Computed values

RPBE predicts that Cu/Co(0001) (single Cu adatom, 0.25 ML Cl) (remark: not checked against measurements; the search for paths was incomplete; a lower site may have been missed; the adatom is metastable, as it's lower once it enters or rearranges the surface; it may sink or react before it hops; the added element's arrangement is assumed) has an E<sub>d</sub> (hopping, easiest direction) of 0.133 eV.
rev-vdW-DF2//r2SCAN+rVV10 predicts that the etch step (*N)2(*NH)Si(OH) + H2O(g) + H2O(g) → (*N)(*NH)Si(OH)2 + *NH + H2O(g) (H2O breaking the Si-N back bond (to *N), with a second H2O as the proton's relay) on β-Si<sub>3</sub>N<sub>4</sub>(0001) surface with 6.0 OH groups and 6.0 NH groups per nm² (1.50 nm² cell) (remark: r2SCAN+rVV10 missed its lab check on barriers; the surface is metastable, as it has a lower form) has an activation energy from the adsorbed state of 2.02 eV, a ΔE‡ measured from the separated reactants of 0.88 eV and a ΔE‡_rev (from an intermediate) of 0.79 eV.